DFT results

stepped Si(001)-2x1:H surface, SB steps, rebonded edge structure, reaction SiCl2(g) + H* → SiHCl2* (insertion in a surface bond) at a surface Si atom that is rebonded to a step, lateral cell area of 4.73 nm² by ωB97M-V//r2SCAN+rVV10 with a CCSD(T) cluster correction (remark: not checked against measurements) → activation energy from the adsorbed state 0.81 eV, apparent activation energy (TS relative to the separated reactants) 0.22 eV, E_a,rev 2.21 eV, energetic span of the reaction path (largest rise from any state to a later one) 0.81 eV